First-principles data

crystal, system, functional, remark, result
bare (100) face of TiN, "reaction MoO2(acac)2 → C10H13MoO6* + H* (by C-H scission, with the H going to the surface's N; MoO2(acac)2 = bis(acetylacetonato)dioxomolybdenum), 1.78 nm² cell, gas at 10 Pa", transition-state theory on rev-vdW-DF2//r2SCAN+rVV10, "this method missed its lab check on sticking probabilities; crowded by its periodic images; the adsorbed molecule has a nearly broken bond; the product can fall back, so it assumes a further step that takes 1 s; with estimated vibrations", "log10 of the net rate per site in s⁻¹ at 150 °C, for this reaction in the absence of competing ones -8.7; log10 of the net rate per site in s⁻¹ at 250 °C, for this reaction in the absence of competing ones -6.9; log10 of the net rate per site in s⁻¹ at 350 °C, for this reaction in the absence of competing ones -5.7; log10 of the net rate per site in s⁻¹ at 450 °C, for this reaction in the absence of competing ones -4.9"
amorphous Si3N4 with surface densities of 4.3 NH2 and 4.3 NH per nm², "reaction [C8H17O3P]H* + Ru(EtCp)2 → [C8H17O3P]Ru(EtCp)* + EtCpH (Ru(EtCp)2 = bis(ethylcyclopentadienyl)ruthenium) at a full inhibitor layer of octylphosphonic acid (bound by OctPO3H2 + NH2* → PC8H18O3* + NH3; 4.3 per nm²), 1.16 nm² cell, gas at 10 Pa", transition-state theory on ωB97M-V//r2SCAN+rVV10, "not checked against measurements; from a constrained structure, not a true saddle; its edge-sharing tetrahedra may be unusually reactive; one patch of a glass that a learned potential made; the final products' energy is unknown; the slab has a lower form; with estimated vibrations", "log10 of the net rate per site in s⁻¹ at 150 °C, for this reaction in the absence of competing ones -82.9; log10 of the net rate per site in s⁻¹ at 250 °C, for this reaction in the absence of competing ones -67.4; log10 of the net rate per site in s⁻¹ at 350 °C, for this reaction in the absence of competing ones -56.8"
clean Pt(111) surface, "reaction [C4H9O3P]H* + Hf(NMe2)4 → [C4H9O3P]Hf(NMe2)3* + HNMe2 (Hf(NMe2)4 = tetrakis(dimethylamido)hafnium) at a full inhibitor layer of butylphosphonic acid (bound by BuPO3H2 → PC4H10O3* + ½ H2; 4.8 per nm²), 1.67 nm² cell, gas at 10 Pa", transition-state theory on r2SCAN+rVV10, not checked against measurements; a chelated product may be lower; an upper limit; with estimated vibrations, "log10 of the net rate per site in s⁻¹ at 150 °C, for this reaction in the absence of competing ones 4.1; log10 of the net rate per site in s⁻¹ at 250 °C, for this reaction in the absence of competing ones 4.1; log10 of the net rate per site in s⁻¹ at 350 °C, for this reaction in the absence of competing ones 4.0"
"hydroxylated hexagonal La2O3(0001), with 10.0 OH per nm²", "reaction Ru(tmm)(CO)3 → Ru(tmm)(CO)2* + CO (Ru(tmm)(CO)3 = tricarbonyl(trimethylenemethane)ruthenium) at a full inhibitor layer of aniline (bound by aniline + OH* → C6H6N* + H2O; 3.3 per nm²), 1.20 nm² cell, gas at 10 Pa", transition-state theory on HSE06-D3(BJ)//r2SCAN+rVV10, "not checked against measurements; from a constrained structure, not a true saddle; the final products' energy is unknown; the slab has a lower form; the surface has many forms, and lower ones may exist; with estimated vibrations", "log10 of the net rate per site in s⁻¹ at 150 °C, for this reaction in the absence of competing ones -38.1; log10 of the net rate per site in s⁻¹ at 250 °C, for this reaction in the absence of competing ones -31.1; log10 of the net rate per site in s⁻¹ at 350 °C, for this reaction in the absence of competing ones -26.3"
clean Cu(111) surface, "reaction Ru(EtCp)2 → Ru(EtCp)* + EtCp* (Ru(EtCp)2 = bis(ethylcyclopentadienyl)ruthenium) at a full inhibitor layer of octylphosphonic acid (bound by OctPO3H2 → PC8H18O3* + ½ H2; 5.4 per nm²), 1.48 nm² cell, gas at 10 Pa", transition-state theory on rev-vdW-DF2//r2SCAN+rVV10, "not checked against measurements; a surface atom is drawn up, over an unknown barrier; from a constrained structure, not a true saddle; the final products' energy is unknown; the inhibitors move aside, over an unknown barrier; with estimated vibrations", "log10 of the net rate per site in s⁻¹ at 150 °C, for this reaction in the absence of competing ones -104.8; log10 of the net rate per site in s⁻¹ at 250 °C, for this reaction in the absence of competing ones -84.9; log10 of the net rate per site in s⁻¹ at 350 °C, for this reaction in the absence of competing ones -71.3"
a-TiO2:OH (4.1 per nm²) with O-Ru(dmpd)* from the O-H* + Ru(dmpd)2 → O-Ru(dmpd)* + Hdmpd step, "reaction Ru(dmpd)* + H2 → RuH(dmpd)* + H* (with that H on an atom that held the fragment), 1.46 nm² cell, gas at 10 Pa", transition-state theory on HSE06-D3(BJ)//r2SCAN+rVV10, "not checked against measurements; one patch of a glass that a learned potential made; the precursor's own reaction is doubtful; the product can fall back, so it assumes a further step that takes 1 s", "log10 of the net rate per site in s⁻¹ at 150 °C, for this reaction in the absence of competing ones -4.3; log10 of the net rate per site in s⁻¹ at 250 °C, for this reaction in the absence of competing ones -5.5; log10 of the net rate per site in s⁻¹ at 350 °C, for this reaction in the absence of competing ones -6.3; log10 of the net rate per site in s⁻¹ at 450 °C, for this reaction in the absence of competing ones -6.9"
Si0.5Ge0.5(100)-(2×1) slab with one H adsorbed on each atom of the surface dimers, "reaction Ge-H* + SiH3Cl → Ge-SiH3* + HCl, 1.22 nm² cell, gas at 10 Pa", transition-state theory on HSE06-D3(BJ)//r2SCAN+rVV10, r2SCAN+rVV10 missed its lab check on sticking probabilities; one random arrangement of the alloy; with estimated vibrations, "log10 of the net rate per site in s⁻¹ at 150 °C, for this reaction in the absence of competing ones -14.6; log10 of the net rate per site in s⁻¹ at 250 °C, for this reaction in the absence of competing ones -11.5; log10 of the net rate per site in s⁻¹ at 350 °C, for this reaction in the absence of competing ones -9.3; log10 of the net rate per site in s⁻¹ at 450 °C, for this reaction in the absence of competing ones -7.8"
clean Ru(0001) surface, "reaction [C3H3N2]* + HfCl4 → Cl* + [C3H3N2]HfCl3* at a full inhibitor layer of imidazole (bound by imidazole → C3H3N2* + ½ H2; 4.4 per nm²), 1.57 nm² cell, gas at 10 Pa", transition-state theory on rev-vdW-DF2//r2SCAN+rVV10, "not checked against measurements; from a constrained structure, not a true saddle; the product can fall back, so it assumes a further step that takes 1 s; the top may be a constrained point on the way into the layer; with estimated vibrations", "log10 of the net rate per site in s⁻¹ at 150 °C, for this reaction in the absence of competing ones -2.3; log10 of the net rate per site in s⁻¹ at 250 °C, for this reaction in the absence of competing ones -0.3; log10 of the net rate per site in s⁻¹ at 350 °C, for this reaction in the absence of competing ones -2.1"
"hydroxylated (-111) surface of monoclinic HfO2 with terminal and bridging OH coverages of 2.3 and 2.3 nm⁻², respectively", "reaction O-[C3H9Si]* + HfCl4 → O-HfCl3* + [C3H9Si]Cl at a full inhibitor layer of (dimethylamino)trimethylsilane (bound by SiMe3(NMe2) + H* → SiC3H9* + C2H7N; 3.1 per nm²), 1.31 nm² cell, gas at 10 Pa", transition-state theory on r2SCAN+rVV10, not checked against measurements; a higher saddle may lie on the way; with estimated vibrations, "log10 of the net rate per site in s⁻¹ at 150 °C, for this reaction in the absence of competing ones -26.7; log10 of the net rate per site in s⁻¹ at 250 °C, for this reaction in the absence of competing ones -21.9; log10 of the net rate per site in s⁻¹ at 350 °C, for this reaction in the absence of competing ones -18.6"
"amorphous MoO3, OH coverage 4.1 nm⁻² (native MoOx model)", "reaction O-H* + Ru(PhEt)(Et-chd) → O-Ru(PhEt)(Et-chd·H)* (Ru(PhEt)(Et-chd) = (1-ethyl-1,4-cyclohexadiene)(ethylbenzene)ruthenium), 1.46 nm² cell, gas at 10 Pa", transition-state theory on optB88-vdW//r2SCAN+rVV10, "r2SCAN+rVV10 missed its lab check on sticking probabilities; a lower path may exist; an upper limit; from a constrained structure, not a true saddle; one patch of a glass that a learned potential made; the product can fall back, so it assumes a further step that takes 1 s; with estimated vibrations", "log10 of the net rate per site in s⁻¹ at 150 °C, for this reaction in the absence of competing ones -7.0; log10 of the net rate per site in s⁻¹ at 250 °C, for this reaction in the absence of competing ones -4.7; log10 of the net rate per site in s⁻¹ at 350 °C, for this reaction in the absence of competing ones -4.0; log10 of the net rate per site in s⁻¹ at 450 °C, for this reaction in the absence of competing ones -3.7"
bare W(110), "reaction Hf(NEtMe)4 → Hf(NEtMe)3* + NEtMe* (Hf(NEtMe)4 = tetrakis(ethylmethylamido)hafnium) at a full inhibitor layer of butanethiol (bound by BuSH → C4H9S* + ½ H2; 6.1 per nm²), 1.48 nm² cell, gas at 10 Pa", transition-state theory on rev-vdW-DF2//r2SCAN+rVV10, "not checked against measurements; a surface atom is drawn up, over an unknown barrier; from a constrained structure, not a true saddle; the final products' energy is unknown; with estimated vibrations", "log10 of the net rate per site in s⁻¹ at 150 °C, for this reaction in the absence of competing ones -127.6; log10 of the net rate per site in s⁻¹ at 250 °C, for this reaction in the absence of competing ones -104.5; log10 of the net rate per site in s⁻¹ at 350 °C, for this reaction in the absence of competing ones -88.9"
"germanium (100) surface, 2×1 dimer reconstruction, with one hydrogen atom on each dimer atom", "reaction Ge-H* + MoF6 → Ge-F* + MoHF5, 1.28 nm² cell, gas at 10 Pa", transition-state theory on rev-vdW-DF2//r2SCAN+rVV10, this method missed its lab check on sticking probabilities; a higher saddle may lie on the way; an electron probably moves on adsorption; the path was followed in a higher electronic state, "log10 of the net rate per site in s⁻¹ at 150 °C, for this reaction in the absence of competing ones -5.7; log10 of the net rate per site in s⁻¹ at 250 °C, for this reaction in the absence of competing ones -4.3; log10 of the net rate per site in s⁻¹ at 350 °C, for this reaction in the absence of competing ones -3.5; log10 of the net rate per site in s⁻¹ at 450 °C, for this reaction in the absence of competing ones -2.9"
"bare TaN(100) (cubic, distorted)", "reaction Ru(EtCp)(NC4H4) → Ru(EtCp)* + NC4H4* (Ru(EtCp)(NC4H4) = (ethylcyclopentadienyl)(pyrrolyl)ruthenium), 1.54 nm² cell, gas at 10 Pa", transition-state theory on rev-vdW-DF2//r2SCAN+rVV10, "this method missed its lab check on sticking probabilities; a higher saddle may lie on the way; a structure isn't fully relaxed; its electronic state is in doubt; the adsorbed molecule has a nearly broken bond; the ideal slab's distortion is peculiar to this cell; the product can fall back, so it assumes a further step that takes 1 s", "log10 of the net rate per site in s⁻¹ at 150 °C, for this reaction in the absence of competing ones 3.5; log10 of the net rate per site in s⁻¹ at 250 °C, for this reaction in the absence of competing ones 2.9; log10 of the net rate per site in s⁻¹ at 350 °C, for this reaction in the absence of competing ones 2.4; log10 of the net rate per site in s⁻¹ at 450 °C, for this reaction in the absence of competing ones 2.1"
"hydroxylated monoclinic ZrO2(-111), with 4.5 bridging OH per nm², carrying the product of O-H* + MoCp2H2 → O-MoH2(C5H5)* + CpH", "reaction MoH2(C5H5)* + H2 → MoH3(C5H5)* + H* (with that H on an atom that held the fragment), 1.33 nm² cell, gas at 10 Pa", transition-state theory on r2SCAN+rVV10, "not checked against measurements; a higher saddle may lie on the way; an unconfirmed saddle; from a constrained structure, not a true saddle; the product can fall back, so it assumes a further step that takes 1 s", "log10 of the net rate per site in s⁻¹ at 150 °C, for this reaction in the absence of competing ones -4.4; log10 of the net rate per site in s⁻¹ at 250 °C, for this reaction in the absence of competing ones -5.5; log10 of the net rate per site in s⁻¹ at 350 °C, for this reaction in the absence of competing ones -6.3; log10 of the net rate per site in s⁻¹ at 450 °C, for this reaction in the absence of competing ones -6.9"
amorphous SiO2 with 4.1 OH per nm², "reaction O-[C5H10F3Si]* + MoCl5 → O-MoCl4* + [C5H10F3Si]Cl at a full inhibitor layer of (dimethylamino)dimethyl(3,3,3-trifluoropropyl)silane (bound by SiMe2(C2H4CF3)(NMe2) + H* → SiC5H10F3* + C2H7N; 2.1 per nm²), less one molecule per cell,, 1.45 nm² cell, gas at 10 Pa", transition-state theory on rev-vdW-DF2//r2SCAN+rVV10, not checked against measurements; one patch of a glass that a learned potential made; the slab has a lower form; with estimated vibrations, "log10 of the net rate per site in s⁻¹ at 250 °C, for this reaction in the absence of competing ones -15.3; log10 of the net rate per site in s⁻¹ at 400 °C, for this reaction in the absence of competing ones -12.1; log10 of the net rate per site in s⁻¹ at 550 °C, for this reaction in the absence of competing ones -10.0"
"Mo(110), with half a layer of O in threefold hollows (2×1)", "reaction MoO2Cl2 → MoO2Cl* + Cl* at a full inhibitor layer of aniline (bound by aniline → C6H6N* + ½ H2; 3.9 per nm²), less one molecule per cell,, 1.82 nm² cell, gas at 10 Pa", transition-state theory on r2SCAN+rVV10, "not checked against measurements; a higher saddle may lie on the way; the inhibitors move aside, over an unknown barrier; the product can fall back, so it assumes a further step that takes 1 s; with estimated vibrations", "log10 of the net rate per site in s⁻¹ at 250 °C, for this reaction in the absence of competing ones -6.1; log10 of the net rate per site in s⁻¹ at 400 °C, for this reaction in the absence of competing ones -4.9; log10 of the net rate per site in s⁻¹ at 550 °C, for this reaction in the absence of competing ones -5.3"
bare Ir(111), "reaction Ru(EtCp)2 → Ru(EtCp)* + EtCp* (Ru(EtCp)2 = bis(ethylcyclopentadienyl)ruthenium) at a full inhibitor layer of aniline (bound by aniline → aniline*; 1.3 per nm²), 1.59 nm² cell, gas at 10 Pa", transition-state theory on r2SCAN+rVV10, "not checked against measurements; from a constrained structure, not a true saddle; the product can fall back, so it assumes a further step that takes 1 s; the top may be a constrained point on the way into the layer; with estimated vibrations", "log10 of the net rate per site in s⁻¹ at 150 °C, for this reaction in the absence of competing ones 4.1; log10 of the net rate per site in s⁻¹ at 250 °C, for this reaction in the absence of competing ones 4.0; log10 of the net rate per site in s⁻¹ at 350 °C, for this reaction in the absence of competing ones 2.3"
"NH2/H-terminated Si(100)-(2×1) (one of each per dimer, all NH2 on the same side of the dimer row)", "reaction Si-H* + RuCp2 → Si-Ru(C5H5)* + CpH (RuCp2 = bis(cyclopentadienyl)ruthenium), 1.18 nm² cell, gas at 10 Pa", transition-state theory on HSE06-D3(BJ)//r2SCAN+rVV10, r2SCAN+rVV10 missed its lab check on sticking probabilities, "log10 of the net rate per site in s⁻¹ at 150 °C, for this reaction in the absence of competing ones -19.2; log10 of the net rate per site in s⁻¹ at 250 °C, for this reaction in the absence of competing ones -15.3; log10 of the net rate per site in s⁻¹ at 350 °C, for this reaction in the absence of competing ones -12.7; log10 of the net rate per site in s⁻¹ at 450 °C, for this reaction in the absence of competing ones -10.8"
"native cobalt oxide, modelled as wurtzite CoO(0001) with 5.7 bridging OH/nm²", "reaction O-H* + HfCl4 → O-HfCl3* + HCl at a full inhibitor layer of 3-hexyne (bound by hexyne + H* → C6H11*; 2.8 per nm²), 1.40 nm² cell, gas at 10 Pa", transition-state theory on HSE06-D3(BJ)//r2SCAN+rVV10, "not checked against measurements; from a constrained structure, not a true saddle; the separated products may be too high; the true top may be higher; with estimated vibrations", "log10 of the net rate per site in s⁻¹ at 150 °C, for this reaction in the absence of competing ones -6.3; log10 of the net rate per site in s⁻¹ at 250 °C, for this reaction in the absence of competing ones -5.3; log10 of the net rate per site in s⁻¹ at 350 °C, for this reaction in the absence of competing ones -4.6"
"disordered RuO2 layer on Ru(0001), with 3.8 OH per nm² (a model of ruthenium's native oxide)", "reaction Ru(chd)(CO)3 → Ru(chd)(CO)2* + CO* (Ru(chd)(CO)3 = tricarbonyl(1,3-cyclohexadiene)ruthenium), 1.57 nm² cell, gas at 10 Pa", transition-state theory on rev-vdW-DF2//r2SCAN+rVV10, "this method missed its lab check on sticking probabilities; a lower, reacted state exists; its electronic state is in doubt; one patch of a glass that a learned potential made; the product can fall back, so it assumes a further step that takes 1 s; with estimated vibrations", "log10 of the net rate per site in s⁻¹ at 150 °C, for this reaction in the absence of competing ones -10.1; log10 of the net rate per site in s⁻¹ at 250 °C, for this reaction in the absence of competing ones -11.2; log10 of the net rate per site in s⁻¹ at 350 °C, for this reaction in the absence of competing ones -12.0; log10 of the net rate per site in s⁻¹ at 450 °C, for this reaction in the absence of competing ones -12.5"
bare (110) face of NiAl, "reaction MoO2Cl2 → MoO2Cl* + Cl* at a full inhibitor layer of butanethiol (bound by BuSH → C4H9S* + ½ H2; 6.5 per nm²), 0.92 nm² cell, gas at 10 Pa", transition-state theory on rev-vdW-DF2//r2SCAN+rVV10, "not checked against measurements; a product has no bond to the surface, and might desorb; an inhibitor lifts off the surface, over an unknown barrier; from a constrained structure, not a true saddle; includes a rearrangement of the surface; the inhibitors move aside, over an unknown barrier; the product can fall back, so it assumes a further step that takes 1 s; the top may be a constrained point on the way into the layer; with estimated vibrations", "log10 of the net rate per site in s⁻¹ at 250 °C, for this reaction in the absence of competing ones -8.9; log10 of the net rate per site in s⁻¹ at 400 °C, for this reaction in the absence of competing ones -8.7; log10 of the net rate per site in s⁻¹ at 550 °C, for this reaction in the absence of competing ones -9.6"